Calculated properties

amorphous InGaZnO<sub>4</sub> quenched at 270 K/ps, O atom (bonded to 1 In, 2 Ga and 1 Zn; 2.51 Å from the defect) at an O vacancy holding two H (charge +2; as one H on metal and a hydroxyl; the missing O was bonded to 1 In, 1 Ga and 2 Zn; nearest metals Ga at 1.8 Å, Zn at 2.1 Å, In at 2.3 Å, Zn at 2.5 Å and Zn at 3.3 Å) | LAK on r2SCAN geometries (remark: such values missed their lab check; a learned potential made the glass) | ¹⁷O quadrupolar coupling constant C_Q 1.89 MHz